First-principles data

formula & symmetry & system & theory & calculated minimum direct band gap [eV] \\
\hline
(110)-oriented LiAgF2 surface & I-42d & thickness t = 5.5 Å & GLLB-SC & 4.969 \\